| Compound | Space group | Theory | Enthalpy of formation [eV per atom] |
|---|---|---|---|
| Ag5Mg3 | C2/m | r2SCAN meta-GGA | -0.15 |